Simulation summary

## α-cristobalite SiO2(101) with 4.9 single silanols per nm², band of the scissor of CH2 bonded to two C (mixed with the bend of CH bonded to two C and Ir; C-C stretch of CH bonded to two C and Ir; 3 modes per cell) at the reacting site after the step O-H* + Ir(MeCp)(chd) → O-Ir(chd)* + MeCpH (chd = 1,3-cyclohexadiene), 1.6 nm² cell
r²SCAN+rVV10 results
remark: the product may have lower forms
relative contribution of the named vibration to the band: 44 %